Calculated properties

We ran DFT-HSE06 on a neutral Y vacancy (14-fold site) in Y8Ru (P-62m) (27-atom cell) and found that its density of states within about 0.4 eV of the Fermi level is 0.961 states/eV per atom.